Simulation summary

According to r2SCAN, θ-CuAl2 with S substituted on Cu sites at the (112)[1-10] symmetric tilt grain boundary (on a Cu site at a distance of 1.5 Å from the grain boundary plane, 1 solute atom per 0.83 nm² of boundary) (remark: not checked against measurements; the solute relaxes over 1 Å off that site) has a solute segregation energy, referenced to a substitutional site in bulk CuAl2 (negative values favour segregation) of -0.58 eV.